Simulation summary

At the DFT (PBEsol) level, Ag3 Rh1 (Pm$\bar{3}$m) shows a ρ of 11.17 g/cc, a mean nearest-neighbour distance of 2.820 angstrom, a lattice constant a of 3.988 angstrom, a Rh–neighbour distance averaged over the 12 closest atoms of 2.820 angstrom and an Ag–neighbour distance averaged over the 12 closest atoms of 2.820 angstrom.
According to DFT (PBE), ordered Zn$_{0.75}$Cd$_{0.25}$Te (P$\bar{4}$3m) has a ρ of 5.505 g/cc, a mean nearest-neighbour distance of 2.702 angstrom, a lattice constant a of 6.274 angstrom, a Cd–neighbour distance averaged over the 4 closest atoms of 2.818 angstrom and a Zn–neighbour distance averaged over the 4 closest atoms of 2.685 angstrom.
In experiments on Ga0.5In1.5Se3 (alloy, β-In2Se3 type), the density is 5.42 g/cm³ (X-ray density). According to DFT (PBE), In3GaSe6 (R3) has a ρ of 5.757 g/cc, a mean nearest-neighbour distance of 2.668 angstrom, a lattice constant a of 6.909 angstrom, a c-axis length of 18.59 angstrom and a Se–neighbour distance averaged over the 4 closest atoms of 2.766 angstrom.
According to DFT (PBEsol), N8 Si3 Zr3 (R3) has a ρ of 4.786 g/cc, a mean nearest-neighbour distance of 1.808 angstrom, a lattice constant a of 9.183 angstrom, a c-axis length of 6.698 angstrom and a Zr–neighbour distance averaged over the 4 closest atoms of 2.102 angstrom.
At the DFT (PBEsol) level, ordered Sr$_{0.5}$Ca$_{0.5}$Mg$_2$ (P6$_3$mc) shows a ρ of 2.146 g/cc, a mean nearest-neighbour distance of 3.286 angstrom, a lattice constant a of 6.309 angstrom, a c-axis length of 10.10 angstrom, a Sr–neighbour distance averaged over the 16 closest atoms of 3.714 angstrom and a Ca–neighbour distance averaged over the 16 closest atoms of 3.713 angstrom.
At the DFT (PBEsol) level, Ge1 O6 Si2 (C222) shows a ρ of 2.832 g/cc, a mean nearest-neighbour distance of 1.630 angstrom, a lattice constant a of 5.143 angstrom, a unit-cell parameter b of 9.045 angstrom, a c-axis length of 5.667 angstrom and a Si–neighbour distance averaged over the 4 closest atoms of 1.617 angstrom.
At the DFT (PBEsol) level, Ag5 Au1 Pt6 (I4/mmm) shows a ρ of 16.75 g/cc, a mean nearest-neighbour distance of 2.772 angstrom, a lattice constant a of 3.936 angstrom, a c-axis length of 24.40 angstrom, an Au–neighbour distance averaged over the 12 closest atoms of 2.851 angstrom and an Ag–neighbour distance averaged over the 12 closest atoms of 2.840 angstrom.
According to DFT (PBE), S4 Se3 Te1 Zn8 (Pm) has a ρ of 4.685 g/cc, a mean nearest-neighbour distance of 2.404 angstrom, a lattice constant a of 6.911 angstrom, a unit-cell parameter b of 3.994 angstrom, a c-axis length of 13.25 angstrom and a β (conventional cell) of 100.1 °.
At the DFT (PBEsol) level, NaLiTaNbO6 (R3) shows a ρ of 5.868 g/cc, a mean nearest-neighbour distance of 1.975 angstrom, a lattice constant a of 5.336 angstrom, a c-axis length of 13.76 angstrom, a Nb–neighbour distance averaged over the 6 closest atoms of 1.990 angstrom and a Ta–neighbour distance averaged over the 6 closest atoms of 1.993 angstrom.
At the DFT (PBE) level, InAl5N6 (Pm) shows a ρ of 4.032 g/cc, a mean nearest-neighbour distance of 1.916 angstrom, a lattice constant a of 5.523 angstrom, a unit-cell parameter b of 3.181 angstrom, a c-axis length of 7.822 angstrom and a β (conventional cell) of 90.11 °.
At the DFT (PBEsol) level, Al2 Ga1 Gd1 O6 (Cm) shows a ρ of 5.403 g/cc, a mean nearest-neighbour distance of 1.843 angstrom, a lattice constant a of 12.53 angstrom, a unit-cell parameter b of 3.175 angstrom, a c-axis length of 5.923 angstrom and a β (conventional cell) of 100.4 °.
At the DFT (PBE) level, Al2 As3 Ga8 P1 Sb6 (P1) shows a ρ of 4.921 g/cc, a mean nearest-neighbour distance of 2.544 angstrom, a lattice constant a of 7.337 angstrom, a unit-cell parameter b of 8.496 angstrom, a c-axis length of 9.477 angstrom and an As–neighbour distance averaged over the 4 closest atoms of 2.526 angstrom.
As measured, KNbO3 (orthorhombic, Amm2) has a density of 4.617 g/cm³. At the DFT (PBEsol) level, rhombohedral perovskite KNbO$_3$ shows a ρ of 4.664 g/cc, a mean nearest-neighbour distance of 2.072 angstrom and a K–neighbour distance averaged over the 6 closest atoms of 2.791 angstrom.
At the PBE+D3(BJ) level, Bi2Sb2S3Te2Se (Cm) shows a ρ of 6.710 g/cc, a mean nearest-neighbour distance of 2.706 angstrom, a lattice constant a of 14.81 angstrom, a unit-cell parameter b of 4.029 angstrom, a c-axis length of 9.086 angstrom and a β (conventional cell) of 94.48 °.
According to DFT (r2SCAN), Al3 As1 Ga1 Sb3 (Pm) has a ρ of 4.437 g/cc, a mean nearest-neighbour distance of 2.571 angstrom, a lattice constant a of 7.025 angstrom, a unit-cell parameter b of 4.263 angstrom, a c-axis length of 7.384 angstrom and a β (conventional cell) of 90.01 °.
According to DFT (PBE), Sn2SiGe (Imm2) has a ρ of 4.867 g/cc, a mean nearest-neighbour distance of 2.540 angstrom, a lattice constant a of 4.334 angstrom, a unit-cell parameter b of 14.20 angstrom, a c-axis length of 7.497 angstrom and a Ge–neighbour distance averaged over the 4 closest atoms of 2.608 angstrom.
According to DFT (PBE), NiAg3Al6 (P-3m1) has a ρ of 5.321 g/cc, a mean nearest-neighbour distance of 2.554 angstrom, a lattice constant a of 8.642 angstrom, a c-axis length of 5.251 angstrom, an Ag–neighbour distance averaged over the 11 closest atoms of 2.786 angstrom and a Ni–neighbour distance averaged over the 11 closest atoms of 2.695 angstrom.
According to DFT (PBEsol), H3 La4 N3 (P2/m) has a ρ of 5.933 g/cc, a mean nearest-neighbour distance of 2.441 angstrom, a lattice constant a of 5.991 angstrom, a unit-cell parameter b of 4.004 angstrom, a c-axis length of 7.013 angstrom and a β (conventional cell) of 91.92 °.
According to DFT (PBE), Br1 F1 Na2 (P4/mmm) has a ρ of 2.798 g/cc, a mean nearest-neighbour distance of 2.755 angstrom, a F–neighbour distance averaged over the 6 closest atoms of 2.781 angstrom and a Br–neighbour distance averaged over the 6 closest atoms of 2.781 angstrom.
At the DFT (PBE) level, TaSbNbAsO10 (Amm2) shows a ρ of 4.630 g/cc, a mean nearest-neighbour distance of 1.828 angstrom, a lattice constant a of 6.972 angstrom, a unit-cell parameter b of 6.994 angstrom, a c-axis length of 9.273 angstrom and a Ta–neighbour distance averaged over the 5 closest atoms of 1.923 angstrom.
According to DFT-LDA, PdCoIr2Si8 (Cmmm) has a ρ of 7.457 g/cc, a mean nearest-neighbour distance of 2.343 angstrom, a lattice constant a of 7.918 angstrom, a unit-cell parameter b of 11.13 angstrom, a c-axis length of 3.912 angstrom and a Co–neighbour distance averaged over the 8 closest atoms of 2.313 angstrom.
At the DFT-LDA level, ordered PtGe$_{0.5}$Si$_{0.5}$ (Cm) shows a ρ of 13.35 g/cc, a mean nearest-neighbour distance of 2.428 angstrom, a lattice constant a of 11.94 angstrom, a unit-cell parameter b of 7.263 angstrom, a c-axis length of 5.633 angstrom and a β (conventional cell) of 90.22 °.
At the DFT (PBE) level, Al1 N2 Ti6 Tl1 (Fm$\bar{3}$m) shows a ρ of 6.247 g/cc, a mean nearest-neighbour distance of 2.259 angstrom, a lattice constant a of 8.345 angstrom, a Tl–neighbour distance averaged over the 12 closest atoms of 2.950 angstrom and an Al–neighbour distance averaged over the 12 closest atoms of 2.950 angstrom.
According to DFT (PBEsol), Ga2AlInO6 (R3) has a ρ of 6.239 g/cc, a mean nearest-neighbour distance of 1.930 angstrom, a lattice constant a of 5.063 angstrom, a c-axis length of 13.57 angstrom, an Al–neighbour distance averaged over the 6 closest atoms of 1.929 angstrom and an In–neighbour distance averaged over the 6 closest atoms of 2.180 angstrom.